Computed values

SiBrCl adsorbed on Si-terminated C54-TiSi2(111) was studied in rev-vdW-DF2 (remark: some starts fell apart, so it may be short-lived), where its shortest Si–Ti bond length between adsorbate and surface equals 2.48 angstrom, its minimum Si-Si bond length between adsorbate and surface equals 2.55 angstrom, its Cl–Si bond length in the adsorbate equals 2.10 angstrom and its Si–Br bond length in the adsorbate equals 2.28 angstrom.